Within SevenNet-0 (machine-learned potential), TiPdIrAu (#119) is found to have an arithmetic mean of the Voigt and Reuss shear moduli of 41.49 GPa, an E_VRH of 116.5 GPa, an elastic stiffness constant C11 of 239.0 GPa, an elastic stiffness constant C12 of 194.3 GPa, an elastic stiffness constant C13 of 182.9 GPa and an elastic stiffness constant C33 of 218.2 GPa.
ordered Sr0.5Ca0.5Se2 (#13) was studied in SevenNet-0 (machine-learned potential), where its arithmetic mean of the Voigt and Reuss shear moduli equals 7.78 GPa, its E_VRH equals 21.66 GPa, its ν_VRH equals 0.392, its polycrystalline P-wave velocity equals 3.223 km/s, its vt (polycrystal) equals 1.357 km/s and its θD from elastic constants equals 148.6 K.